First-principles data

According to r2SCAN+D3(BJ)-ATM, neutral antisite zinc on the phosphorus sublattice in SrCaZnPAs (Cmc2₁, orthorhombic) (30-atom simulation cell) (remark: doubtful: the result may have an error that comes from the set-up or the analysis) has a highest spin magnetic moment among all atomic sites of 0.149 μB.
According to HSE, the neutral palladium vacancy in Pd₂Au₅Zn (Pbam, orthorhombic) (32-atom simulation cell) has an electronic DOS in a window of about ±0.4 eV centered on the Fermi energy of 0.235 states/eV per atom.
At the GGA-PBEsol level, MnPd₂Pt₂Zn₃ (Pmmm, orthorhombic) shows an electronic DOS in a window of about ±0.4 eV centered on the Fermi energy of 0.278 states/eV per atom, a spin polarization around the Fermi energy of -11.59 %, a polycrystalline shear modulus in the Voigt-Reuss-Hill approximation of 70.92 GPa, a Hill Young's modulus E_H of 188.3 GPa, a frequency of the highest optical mode at Γ in the computed cell of 232.6 cm^-1 and a highest spin magnetic moment among all atomic sites of 3.914 μB.
According to r²SCAN, a hafnium dopant on a titanium site in TiCuAl₄ (I4/mmm, tetragonal) (substitution level 1/4) has an electronic DOS in a window of about ±0.4 eV centered on the Fermi energy of 0.726 states/eV per atom.
At the r²SCAN level, the (101̄0) surface of Rh₇Ni₂ (P3̄1m, trigonal) (7.9 Å thin film) shows a net magnetic moment μ of 0.61 μB per atom.
According to HISS, the (100) surface of TaMo (C2/m, monoclinic) (15.9 Å thin film) has a calculated band gap of 0.00 eV.
According to r²SCAN, the neutral chromium vacancy (next to 8 Cr) in WCr₃ (P4/mmm, tetragonal) (32-atom simulation cell) (remark: doubtful) has an electronic DOS in a window of about ±0.4 eV centered on the Fermi energy of 0.391 states/eV per atom, a spin polarization around the Fermi energy of -36.86 %, a net spin magnetisation per cell of 4.993 μB and a highest spin magnetic moment among all atomic sites of 2.704 μB.
According to PBEsol+DMFT, neutral antisite nickel on the silicon sublattice (next to 3 Co and 1 Ni) in Hf₂CoNiSi₂ (R3m, rhombohedral) (24-atom simulation cell) has a largest paramagnetic-state d-shell local moment at long times of 0.259 μB and a maximum short-time (τ = 0) d-shell moment of 1.405 μB.
At the HSE12+SOC level, the (100) surface of Rb₂MgClBr₃ (Immm, orthorhombic) (5.0 Å thin film) shows an electron affinity χ of 1.59 eV.
According to r²SCAN, the (100) surface of CsNaHgTe₂ (I4̄m2, tetragonal) (9.5 Å thin film) has an IP of 4.29 eV.
At the r²SCAN level, MnRhCoZn (F4̄3m, cubic) shows an a of 5.924 Å.
At the r2SCAN+rVV10 level, the (110) surface of NbPd₃Zn₂ (P4/mmm, tetragonal) (8.0 Å thin film) shows a calculated band gap of 0.00 eV.
At the GGA-PBEsol level, Mn substituting for Cr in CrIr5 (Cmmm) (1 in 6) shows an a of 3.793 Å, a cell length b of 11.35 Å, a cell parameter along the c axis of 3.799 Å, an average distance from the dopant site to its 12 nearest neighbors of 2.675 Å and a volume change per atom of 0.017 %.
At the GGA-PBEsol level, neutral antisite titanium on the cobalt sublattice in Ti₅Co₃ (P6₃/mcm, hexagonal) (32-atom cell, Co-rich growth conditions) shows an energy of formation of 2.19 eV.
According to GFN1-xTB (tight binding), niobium disulfide (P6̄m2, hexagonal) (remark: doubtful: it relaxed to a cell whose proportions differ from the given one's by over 8%) has an electronic DOS in a window of about ±0.4 eV centered on the Fermi energy of 1.010 states/eV per atom.
According to r2SCAN+SOC, the (110) surface of TaPd₅Zn₄ (P4/mmm, tetragonal) (8.0 Å thin film) has an electronic DOS in a window of about ±0.2 eV centered on the Fermi energy of 0.501 states/eV per atom.
According to r²SCAN, a film with its surfaces parallel to the (0001) planes of CaY₃ (film thickness ca. 11 Å, {0001} surface in the underlying hexagonal setting, Mg substitution at the outermost Ca positions) has a work function φ of 3.24 eV.
According to GGA-PBEsol, an antimony dopant on a silicon site in SrAg₂SiTe₄ (I222, orthorhombic) (substitution level 1/4) has a calculated energy separation between the highest filled and lowest empty states of 0.000 eV.
At the r²SCAN level, neutral antisite tungsten on the magnesium sublattice in Mg₂WRh₃ (P4/mmm, tetragonal) (24-atom simulation cell) shows an electronic DOS in a window of about ±0.4 eV centered on the Fermi energy of 0.495 states/eV per atom.
At the PET-OMAD-S (machine-learned potential) level, a lithium dopant on a gold site in Pt₆AuGa (P4/mmm, tetragonal) (substitution level 1/4) shows a ΔE_sub of -1.64 eV.
At the SCAN0 level, an arsenic dopant on a bismuth site in LaTl₂BiSe₄ (P2/m, monoclinic) (substitution level 1/4) shows a calculated widest band gap in the vicinity of the Fermi level of 1.655 eV and a calculated energy separation between the highest filled and lowest empty states of 1.655 eV.
At the GGA-PBEsol level, Hf substituting for Sc in ScIrCoIn (F-43m) (1 in 8) (remark: doubtful: the k-mesh, or the interpolation on it, may be too coarse) shows an electronic DOS in a window of about ±0.4 eV centered on the Fermi energy of 0.493 states/eV per atom.
According to N12, the (010) surface of WMoGe₂Si₂ (Amm2, orthorhombic) (4.6 Å thin film) has a work function φ of 4.14 eV.
At the GGA-PBEsol level, the (110) surface of PdCuZnAl (F4̄3m, cubic) (4.2 Å thin film) (remark: doubtful: the k-mesh, or the interpolation on it, may be too coarse) shows an electronic DOS in a window of about ±0.2 eV centered on the Fermi energy of 0.558 states/eV per atom.
At the BEEF-vdW level, a neutral La vacancy in La2Ni4AgP3 (P-4m2) (30-atom cell, from the pure elements) (remark: doubtful: it includes the strain energy of another functional's geometry) shows an energy of formation of 3.78 eV.
According to r²SCAN, neutral antisite cadmium on the zinc sublattice (site 2 of 3) in CdZn₃Te₄ (P1, triclinic) (32-atom simulation cell) has an avg. 1NN radial relaxation around the defect (+ outward, − inward) of 0.145 Å and a max. displacement of host atoms of 0.149 Å.
According to GGA-PBEsol, the neutral yttrium vacancy in YAlGe (I4/mmm, tetragonal) (30-atom simulation cell) has an electronic DOS in a window of about ±0.4 eV centered on the Fermi energy of 0.389 states/eV per atom.
According to WC, BaCo2P4 (I4/mmm) has an electronic DOS in a window of about ±0.4 eV centered on the Fermi energy of 0.607 states/eV per atom.
At the r²SCAN level, GaAlNP (Pmc2₁, orthorhombic) shows an E_f of -0.70 eV atom⁻¹.
At the HSE03 level, neutral antisite antimony on the germanium sublattice in Au₄GeSb₃ (Pm3̄m, cubic) (32-atom simulation cell) shows an electronic DOS in a window of about ±0.4 eV centered on the Fermi energy of 0.409 states/eV per atom.
At the PBEsol+D3(BJ) level, a phosphorus dopant on an arsenic site (site 4 of 4) in Ga₆AlAs₇ (I4̄m2, tetragonal) (substitution level 1/14) (remark: doubtful: it includes the strain energy of another functional's geometry) shows a ΔE_sub of -0.20 eV.
According to r²SCAN, a phosphorus dopant on an oxygen site (site 2 of 2) in orthorhombic lanthanum gallate (Pnma, orthorhombic) (substitution level 1/24) has a net spin magnetisation per cell of 1 μB and a highest spin magnetic moment among all atomic sites of 0.393 μB.